DFT results

formula & system & functional & remark & Mo-Br separation at the saddle point for the dissociating bond [Å] & Br-Zn bond length in the transition state (forming bond) [Å] & absolute value of the transition-state imaginary frequency, frozen slab [cm-1] & net charge on the adsorbate at the saddle point (Bader partitioning) [e] & ΔZPE‡ (forward) [eV] \\
\hline
step MoO₂Br₂* + Zn* → MoO₂Br* + ZnBr* on Mo(110) with a preadsorbed Zn coverage of 14.3 nm⁻² & 1.12 nm² cell & rev-vdW-DF2 & the barrier may be too low, as DFT didn't follow the whole path; DFT didn't follow the whole path & 2.50 & 3.47 & 24 & -0.70 & -0.01 \\